Q: What does an independent-particle absorption spectrum (r2SCAN, shifted to HSE06's gap) give for ScSbTe3 (Pnma)?
A: The computed absorption onset relative to the band gap is 0.18 eV, the optical birefringence at 589 nm is 0.936 and the refractive index n (λ = 589 nm) is 4.94.

Q: What does G₀W₀@r2SCAN, with spin-orbit coupling where it matters, at 300 K give for wurtzite InAs (P6_3mc)?
A: The valence-band density of states mass from G₀W₀ is 0.40 m0.

Task: estimate the Boltzmann equation in r2SCAN, with Mg's mass set to 112.4 result for clinopyroxene MgGeO3 (C2/c) (temperature: 300, mass of: Mg, mass: 112.4).
Answer: share of κ_lat due to interband phonon tunnelling at 300 K (r2SCAN, Boltzmann equation, mass substitution on one element) 4.00 %, Γ_4ph/Γ_total of heat-carrying phonons at 300 K (r2SCAN, BTE, mass of one element changed) 4.0 %, mean free path above which phonons carry half of the heat at 300 K (Boltzmann transport equation, r²SCAN, altered mass for one element) 94.8 nm, BTE-calculated LTC along the a axis at 300 K using r2SCAN with one element assigned a different mass 7.87 W/(m·K), b-axis lattice thermal conductivity at 300 K (BTE, r2SCAN) with the atomic mass of one element changed 8.77 W/(m·K) and lattice thermal conductivity along the c axis at 300 K (BTE, r2SCAN, one element's mass modified) 10.41 W/(m·K)

Q: What does HSE06 give for ZnCu2SiTeS3 (Cm)?
A: The computed bandgap energy is 1.9 eV.